Task: estimate the PBEsol result for Pd2PtNi9 intermetallic in P4/mmm.
Answer: density of states within about 0.4 eV of the Fermi level 1.502 states/eV per atom, spin polarisation near the Fermi level -58.55 % and largest spin moment on one atom 0.711 μB

Q: What does rev-vdW-DF2 give for tantalum niobium rhenium sulfide (TaNb2ReS8) in P-6m2?
A: The density of states within about 0.4 eV of the Fermi level is 0.647 states/eV per atom.